Simulation summary

| Crystal | Case | Functional | Remark | Energy of the initial state relative to the neutral site alone and a free H atom [eV] |
|---|---|---|---|---|
| V_O near the interface of orthorhombic Hf0.5Zr0.5O2 with its (100) face on amorphous SiO2 | 1.8 Å into the amorphous SiO2 from interface 1, total charge 0, reaction: Si-Si + a free H atom → Si• + H-Si, or a bridge of H | r²SCAN+rVV10 | one path at one site in one model; an end point may not be fully relaxed; may include a change elsewhere in the stack; not checked against measurements | -0.13 |
| an O vacancy near the interface of Si4O5N2 on Si(001) | 4.7 Å into the amorphous Si4O5N2 from interface 1, total charge 0, reaction: among the atoms of Si-Si + a free H atom, a step that forms Si-H | r2SCAN meta-GGA | one path at one site in one model; the start was held apart, and is no minimum; not checked against measurements | -0.14 |